Calculated properties

| formula | space group | theory | remark | formation energy [eV/atom] |
|---|---|---|---|---|
| monoclinic SrPbZnO2ICl | Cm, monoclinic | optB88-vdW | doubtful: it includes the strain energy of another functional's geometry | -1.92 |
| orthorhombic Ba2Cu3O5 | Cmmm, orthorhombic | optPBE-vdW | - | -1.63 |
| tetragonal MoAlC | P4/nmm, tetragonal | WC | doubtful: it includes the strain energy of another functional's geometry | 0.09 |
| orthorhombic HfZr2TiO8 | Cmm2, orthorhombic | SCAN | doubtful: it includes the strain energy of another functional's geometry | -3.70 |
| tetragonal La2Mn2O3S2 | I4/mmm, tetragonal | r²SCAN+rVV10 | not the ground state | -2.63 |
| orthorhombic Cd2TiSe2S2 | Fmm2, orthorhombic | PET-OMat-S (machine-learned potential) | - | -0.77 |
| Fe3RuPt4 | I4/mmm | r2SCAN | not the ground state | -0.25 |
| InGaB2Sb4 | Amm2 | mBEEF | - | 0.29 |